Simulation summary

## O7 Si2 Y2 (Fd-3m)
optPBE-vdW results
hole mass (harmonic mean over directions): 1.487 m_e

## Al1 O6 Y3 (R3), under 9 GPa pressure
PBEsol results
remark: doubtful
hole mass (harmonic mean over directions): 2.058 m_e

## ordered Mg0.5Zn0.5Se (P3m1)
vdW-DF-C09 results
hole mass (harmonic mean over directions): 0.414 m_e

## LaGaN2 (P3121), -3.6% uniaxial strain along [0001], other dimensions held
PBEsol results
remark: doubtful
hole mass (harmonic mean over directions): 1.443 m_e